When P2S [Cmcm] is calculated with HSE06+D3, the calculated band-gap energy is 0.85 eV.
We ran an independent-particle absorption spectrum (r2SCAN, shifted to HSE06's gap) on Mg2VN3 [Cmc21] and found that its ε∞ (IPA) is 5.70, its Vd is 13.5, its spread in the absorption edge across light polarizations is 0.29 eV and its calculated energy of the absorption threshold above the fundamental gap is 0.38 eV.
We ran r2SCAN on RhTh2Si3 [Imm2] and found that its V/N is 20.6 Å³/atom.
We ran r2SCAN on ThNF [R-3m] and found that its formation energy per atom is -3.13 eV per atom.
We ran r2SCAN+rVV10 on 1T-molybdenum disulphide and found that its magnetic moment is 0.00 Bohr magnetons per atom.
We ran r2SCAN+rVV10 on ZrHfSiBr2 [P3m1] and found that its hyperbolic bandwidth is 1.24 eV, its chroma C* is 8, its perceptual lightness L* is 60, its a* (redness/greenness) is -4, its CIE b* is 6 and its lowest principal plasma energy is 0.54 eV.
When AuNaSe [Pnma] is calculated with r2SCAN, the clamped-ion dielectric permittivity ε(∞) is 6.11.
We ran HSE06 on BeKB3C2 [P212121] and found that its calculated band-gap energy is 1.62 eV.